Simulation summary

With r2SCAN, we obtain for ZrTiCoPd (space group P4mm) a μ_0M_s of 0.15 T and a spin polarisation P(EF) of 27 %.
Calculations on Mn3 S4 (space group Fd-3m, No. 227) with r2SCAN yield a μ_0M_s of 0.70 T and a spin polarisation P(EF) of 100 %.
Calculations on NaNi3O6 (space group C2/m) with r2SCAN+U yield a μ_0M_s of 0.10 T.
Calculations on F6 In1 Mn1 Sc1 (space group P312, No. 149) with r2SCAN+U yield a μ_0M_s of 0.37 T.